Calculated properties

| Formula | Symmetry | Theory | Computed Eg^dir [eV] | Computed band gap with SOC [eV] |
|---|---|---|---|---|
| trigonal Sr4Ru2O9 | P321 | r2SCAN meta-GGA | 1.48 | 1.38 |